{"compound": "dangling bond on a Ga atom bonded to three N, with F added, near the interface of Al2SiO5 on GaN(0001)", "system": "0.8 Å into the GaN from interface 1, the Ga face, (0001), of GaN against Al2SiO5", "method": "HSE", "remark": "one site in one model; the site was built around H, so may be tight; a lower structure may be missing; the passivant also bonds to other atoms; not checked against measurements", "binding energy of F relative to an interstitial F 5.1 Å into the GaN, EF at the VBM of GaN (positive = bound) [eV]": 3.65}